Formula & Symmetry & System & Method & Remark & Result \\
\hline
Al3B5N4As4 & Cm & - & PET-MAD-S 1.6 (machine-learned potential) & without LO-TO splitting & highest phonon wavenumber at q = 0 (without LO–TO splitting) 1475 cm^-1 \\
tetragonal Sr2TiNbO6 & P4/mmm, tetragonal & -2.4% biaxial strain in the (110) plane & DFT-PBEsol & - & V/N 12 Å³/atom \\